Crystal, Symmetry, Theory, Result
C12H18CdN2O6, C2/c, r2SCAN+SOC, r2SCAN gap with SOC 3.03 eV
As2PdSi3, P1, r2SCAN, elastic stiffness C44 64.9 GPa; elastic stiffness C55 93.6 GPa; elastic stiffness C66 81.3 GPa; elastic stiffness C14 8.7 GPa; elastic stiffness C15 3.8 GPa; elastic stiffness C16 -10.1 GPa
AsAu4Ca, F-43m, r2SCAN, ΔEf -0.33 eV per atom
Ca2Rh2Sn, C2/c, r2SCAN, Rh 4d orbital occupancy per atom 8.7; mean energy of the filled rhodium 4d states measured from the Fermi level -2.05 eV; Sn 5s orbital occupancy per atom 1.5; mean energy of the filled tin 5s states measured from the Fermi level -7.72 eV; Sn 5p orbital occupancy per atom 3.1; mean energy of the filled tin 5p states measured from the Fermi level -2.90 eV
CaBe2Ge2-type HoIr2Si2, -, r2SCAN, elastic stiffness C11 282 GPa; elastic stiffness C12 159 GPa; elastic stiffness C13 150 GPa; elastic stiffness C33 298 GPa; elastic stiffness C44 71.1 GPa; elastic stiffness C66 75.2 GPa
L21 Cu2InLa, -, r2SCAN, mean Bader charge on lanthanum atoms 1.31 e; mean Bader charge on copper atoms -0.55 e; mean Bader charge on indium atoms -0.22 e
S6SiSn4, Cc, HSE06, calculated Eg (direct) 1.95 eV; calculated energy gap including spin-orbit interaction 1.88 eV; calculated spin-orbit-corrected direct band-gap energy 1.93 eV
CMgSc2Y, P4/mmm, r2SCAN, average imaginary part of the interband relative permittivity (800–2500 nm) 17
As2Cr2Sr, I4/mmm, r2SCAN, magnetization M 0.00 μ_B/atom
Ga3Pt4TaY2, P-4m2, r2SCAN, Y magnetic moment 0.05 μB; Ta magnetic moment 0.14 μB
Mg2N6Ta2Ti, C2/m, r2SCAN, electric field gradient Vzz at Mg -0.68 ×10²¹ V/m²; magnesium electric field gradient (EFG) asymmetry parameter 0.32; Mg quadrupolar coupling magnitude 3.28 MHz; highest NQR transition frequency for Mg 0.966 MHz; electric field gradient Vzz at Ti -6.14 ×10²¹ V/m²; titanium electric field gradient (EFG) asymmetry parameter 0.14
C8H12Cl6N6O2Sn, P-1, r2SCAN+rVV10 shifted to the HSE06 gap, refractive index n at 31° from [010] (λ = 589 nm) 1.65; principal refractive index at 589 nm (51° from a) 1.85; principal refractive index at 589 nm (39° from a) 1.98
Ba6Nb2O11, P1, r2SCAN, hole effective mass at 27° from the b axis 5.6 m_0; hole effective mass at 28 degrees from the direction perpendicular to the bc plane 9.6 m_0
Au2Ca3, R-3, r2SCAN, imaginary part of the dielectric constant due to interband transitions at 0.5 eV 62; imaginary part of the dielectric constant due to interband transitions at 0.75 eV 40; imaginary part of the dielectric constant due to interband transitions at 1 eV 34; imaginary part of the dielectric constant due to interband transitions at 1.25 eV 26; imaginary part of the dielectric constant due to interband transitions at 1.5 eV 18; imaginary part of the dielectric constant due to interband transitions at 2 eV 8.9
C10H22CoN4O16P4, P-1, r2SCAN+U+rVV10, volume per atom 9.0 A^3/atom
C3H8INO2, P21/c, r2SCAN+rVV10, effective mass of holes in the c direction 4.1 m_0; hole effective mass along the b axis 11 m_0
ScSi2Zr, Amm2, r2SCAN, reflectivity at 450 nm 47 %; reflectivity at 550 nm 44 %; reflectivity at 633 nm 46 %; reflectivity at 650 nm 46 %
AmINa2O6, R-3, r2SCAN, distance between the nearest iodine and oxygen atoms 1.89 Å; distance between the nearest americium and oxygen atoms 2.32 Å; distance between the nearest sodium and oxygen atoms 2.36 Å
AgBrCl6Mo, P1, r2SCAN+rVV10, mean Bader charge on silver atoms 0.64 e; mean Bader charge on molybdenum atoms 2.13 e; mean Bader charge on bromine atoms -0.28 e; mean Bader charge on chlorine atoms -0.42 e
F6MgMo, P-31c, r2SCAN+U, separation of the two highest valence bands in the VBM spin channel 0.00 eV
IrMo5Nb6, Immm, r2SCAN, lightness in the CIE L*a*b* color space 82; a* 2; CIELAB b* 5; C*ab 5
B2O6Tl2Zr, R-3m, r2SCAN+rVV10, B 2p orbital occupancy per atom 1.0; B 2p-band center vs. VBM (occupied states) -4.69 eV; O 2p orbital occupancy per atom 4.9; O 2p-band center vs. VBM (occupied states) -2.93 eV
GaNbZn, Amm2, r2SCAN, bulk modulus B0 159 GPa
BaMgIrZn2, P4/mmm, r2SCAN, bare conduction-electron plasma energy Ep 4.35 eV; lowest unscreened intraband plasma energy over electric-field directions 4.27 eV; lowest plasmon energy 10.22 eV; percentage of solar radiation absorbed by an opaque slab 57 %; daylight transmittance of a 10 nm film 44 %; spectral width of the indefinite-permittivity range 0.00 eV